Computed values

methylated amorphous SiO2 with 2.8 × 10¹⁴ Si-CH3/cm² and 1.4 × 10¹⁴ OH/cm² (SiOCH model), RuO4 adsorbed on a full inhibitor layer of (dimethylamino)trimethylsilane (bound by SiMe3(NMe2) + H* → SiC3H9* + C2H7N; 0.7 per nm²), 1.45 nm² surface unit cell, gas-phase pressure of 10 Pa
functional: transition-state theory on r2SCAN+rVV10
remark: not checked against measurements; one patch of a glass that a learned potential made; the slab may have a lower form; with estimated vibrations
log10 of the equilibrium fractional coverage by the intact molecule at 250 °C, ignoring reactions: -6.5